Computed values

Compound  Case  Functional  Remark  Result
wet chemical oxidation of the Si-Ge bond in SiGe (cluster model Si(GeH₃)F₂-GeH₃) by aqueous H₂O₂  3 extra explicit H2O, [etchant] = 1 M, multistep oxidation pathway  LC-ωPBE-D3(BJ)/SMD//B3LYP-D4  this method missed its lab check  Gibbs energy of the reactant complex relative to the separated reactants (25 °C) 32.3 kJ/mol; Gibbs energy of the first transition state relative to the separated reactants (Si-O forms and H transfer, 25 °C) 42.9 kJ/mol; Gibbs energy of the intermediate relative to the separated reactants (adduct, 25 °C) 40.3 kJ/mol; Gibbs energy of the second transition state relative to the separated reactants (Ge-O forms, Si-Ge breaks, O-O breaks and 2 H transfers, 25 °C) 92.7 kJ/mol; Gibbs energy of the product complex relative to the separated reactants (25 °C) -443.9 kJ/mol
Zr–O bond scission in aqueous Zr(OH)₃-OZr(OH)₃, a molecular model of ZrO₂, by H2O with the aid of NH₃  1 M etchant, +3 explicit H2O, hydrolytic cleavage  LC-ωPBE-D3(BJ)/SMD//B3LYP-D4  this method missed its lab check; includes the metal's uptake of water; the metal may hold too few waters; forms with a further bridge, which can be much lower, were left out  Gibbs energy of the reactant complex relative to the separated reactants (25 °C) -63.4 kJ/mol; Gibbs energy of the product complex relative to the separated reactants (25 °C) -16.1 kJ/mol
Si-N bond breaking by acid hydrolysis (H₃O⁺ in water, Si3N4 cluster model Si(NHSiH₃)₃-NH₂)  3 additional explicit water molecules, 1 M etchant, associative mechanism  r²SCAN-D4/SMD//B3LYP-D4  this method missed its lab check  Gibbs energy of the reactant complex relative to the separated reactants (25 °C) -14.0 kJ/mol; Gibbs energy of the first transition state relative to the separated reactants (Si-O forms, 25 °C) 17.2 kJ/mol; Gibbs energy of the intermediate relative to the separated reactants (adduct, 25 °C) 0.2 kJ/mol; Gibbs energy of the second transition state relative to the separated reactants (Si-N breaks and H transfer, 25 °C) 13.3 kJ/mol; Gibbs energy of the product complex relative to the separated reactants (25 °C) -75.4 kJ/mol
wet-etch step in which H₃PO₄(aq) cleaves the Ga-O bond of Ga(OH)₂(H₂O)-OSn(OH)₃ (a cluster standing in for IGZO, ITO or another oxide of In, Ga, Zn or Sn)  3 additional explicit water molecules, 1 M etchant, pathway in which the metal first binds the incoming group  LC-ωPBE-D3(BJ)/SMD//B3LYP-D4  this method missed its lab check; includes the metal's uptake of water; the metal may hold too few waters; forms with a further bridge, which can be much lower, were left out  Gibbs energy of the reactant complex relative to the separated reactants (25 °C) -71.7 kJ/mol; Gibbs energy of the first transition state relative to the separated reactants (Ga-O forms and H transfer, 25 °C) -64.7 kJ/mol; Gibbs energy of the intermediate relative to the separated reactants (with the bond whole and a new group other than water on the metal, 25 °C) -87.6 kJ/mol; Gibbs energy of the product complex relative to the separated reactants (25 °C) -69.3 kJ/mol
aqueous cleavage of the Si-O bond of Si(C2H5)(OH)2-OSiH3 (a cluster model of a low-k film or a silane's monolayer) by H3PO4  3 additional explicit water molecules, 1 M etchant, associative mechanism  PBE0-D3(BJ)/SMD//B3LYP-D4  this method missed its lab check  Gibbs energy of the reactant complex relative to the separated reactants (25 °C) 12.7 kJ/mol; Gibbs energy of the first transition state relative to the separated reactants (Si-O forms and H transfer, 25 °C) 75.4 kJ/mol; Gibbs energy of the intermediate relative to the separated reactants (adduct, 25 °C) 57.6 kJ/mol; Gibbs energy of the second transition state relative to the separated reactants (Si-O breaks and 3 H transfers, 25 °C) 77.5 kJ/mol; Gibbs energy of the product complex relative to the separated reactants (25 °C) 24.5 kJ/mol
reaction of the OH⁻ ion with GeH(SiH₃)F-H (a cluster model of SiGe) in water that breaks the Ge-H bond  3 additional explicit water molecules, 1 M etchant, associative mechanism  r²SCAN-D4/SMD//B3LYP-D4  this method missed its lab check  Gibbs energy of the reactant complex relative to the separated reactants (25 °C) 29.2 kJ/mol; Gibbs energy of the first intermediate relative to the separated reactants (adduct, 25 °C) -8.3 kJ/mol; Gibbs energy of the second intermediate relative to the separated reactants (with the bond broken and a new group on the center, 25 °C) 78.6 kJ/mol; Gibbs energy of the product complex relative to the separated reactants (25 °C) -26.3 kJ/mol
wet-chemical oxidation of silicon by an aqueous HF/H₂O₂ mixture as modeled at the Si-Si bond of the Si(SiH₃)₂(OH)-SiH₃ cluster  one-step oxidation mechanism, with 3 additional explicit waters, etchant as a preformed complex at 1 M  ωB97M-V/C-PCM//B3LYP-D4  this method missed its lab check  Gibbs energy of the reactant complex relative to the separated reactants (25 °C) 21.5 kJ/mol; Gibbs energy of the transition state relative to the separated reactants (2 Si-O bonds form, Si-Si breaks, O-O breaks and 3 H transfers, 25 °C) 109.5 kJ/mol; Gibbs energy of the product complex relative to the separated reactants (25 °C) -507.4 kJ/mol
the aqueous cleavage of the Si-N bond of SiH(OH)2-NHSiH3 (a cluster model of silicon nitride) by HF  3 further explicit waters, etchant at 1 mol/L, associative path  LC-ωPBE-D3(BJ)/SMD//B3LYP-D4  this method missed its lab check  Gibbs energy of the reactant complex relative to the separated reactants (25 °C) 22.1 kJ/mol; Gibbs energy of the first transition state relative to the separated reactants (Si-F forms, 25 °C) 50.1 kJ/mol; Gibbs energy of the intermediate relative to the separated reactants (adduct, 25 °C) -14.5 kJ/mol; Gibbs energy of the second transition state relative to the separated reactants (Si-N breaks, 25 °C) -6.5 kJ/mol; Gibbs energy of the product complex relative to the separated reactants (25 °C) -33.9 kJ/mol